First-principles data

[r2SCAN+rVV10] TlCu(SeO4)(OH) in P21/m, monoclinic: largest atomic magnetic moment = 0.69 μ_B, μ_0M = 0.00 T, E(lowest non-FM order) − E(FM) = -8 meV per magnetic atom